First-principles data

Compound; Space group; Case; Method; Remark; Result
Au; Fm-3m; (111) coherent twin boundary, 3% out-of-plane compression, with work against the resulting constant stress counted in the energy; DFT-r2SCAN; rough; normal displacement across the fault (positive for expansion) 0.03 angstrom
4H-SiC (000-1) surface with the remaining sites H-covered; -; "reaction PH2* → PH* + H* (decomposition of an adsorbed fragment; the group's H moves to a surface C atom that is two bonds from its site) at two neighbouring top atoms (C-PH2 and bare C), surface supercell of 0.98 nm²"; HSE06-D3(BJ)//r2SCAN+rVV10 with a CCSD(T) cluster correction; not checked against measurements; energy change of the reaction -1.02 eV
wurtzite AlN; -; Sn_Al, spin-polarized, total moment 1 μB at charge state 0 and 0 μB at charge state -1; r2SCAN + one-dimensional multiphonon theory with HSE06 coupling; "one charge is never the lowest (negative U); near or past the s-wave limit, so it only shows fast capture; such values missed their lab check badly, and real capture can be far faster"; σ_n (direct multiphonon, 300 K, q = 0) 1.8e-13 cm²
Cu; Fm-3m; bismuth on the copper sublattice at the γ_us configuration for (111) slip by 1/6[11-2]; DFT-r2SCAN; -; "bismuth Bader net charge at the nearest site to the fault plane 0.14 e; nearest-neighbour distance of Bi at the site closest to the fault plane 2.623 angstrom; net atomic charge of Bi from Bader analysis, far from the fault 0.14 e; shortest bond length of Bi in the bulk-like region away from the fault 2.643 angstrom; defect relaxation volume away from the fault, in the bulk-like region 16.3 Å³"
amorphous SiO2 with 4.1×10¹⁴ OH/cm²; -; "reaction O-H* + HfCl4 → O-HfCl3* + HCl at a full inhibitor layer of bis(dimethylamino)dimethylsilane (bound by SiMe2(NMe2)2 + H* → SiC4H12N* + C2H7N; 2.1 per nm²), supercell area 1.45 nm², p_gas = 10 Pa"; transition-state theory on HSE06-D3(BJ)//r2SCAN+rVV10; "not checked against measurements; from a constrained structure, not a true saddle; one patch of a glass that a learned potential made; the slab has a lower form; the top may be a constrained point on the way into the layer; with estimated vibrations"; "common logarithm of the net per-site reaction rate in s⁻¹ at 150 °C, competition from other reactions ignored 4.1; common logarithm of the net per-site reaction rate in s⁻¹ at 250 °C, competition from other reactions ignored 3.9; common logarithm of the net per-site reaction rate in s⁻¹ at 350 °C, competition from other reactions ignored 3.4"
gas-phase dissociation TiF4(NMe3) → TiF4 + NMe3; -; -; B2GP-PLYP-D3(BJ)//ωB97X-D3(BJ); not checked against measurements; ΔE_diss(0 K) 1.04 eV
AbA BcB AbA BcB AbA polytype of 5-layer MoS2; -; sites labeled bottom to top, uppercase for anions and lowercase for cations; HSE06-D3(BJ) on r2SCAN+rVV10 geometries; not checked against measurements; "change in electrostatic potential from the bottom vacuum to the top vacuum 0.0 mV; out-of-plane 2D polarization (positive upward) 0.000 pC/m"
gaseous Zr(NH2)⁺; -; triplet, cation of: amidozirconium; ωB97X-D3(BJ); -; "Zr Hirshfeld charge 1.00 e; net Hirshfeld charge on the amido (NH2) group 0.00 e; Hirshfeld atomic spin population of zirconium 1.98; Hirshfeld spin density on the amido ligand 0.02"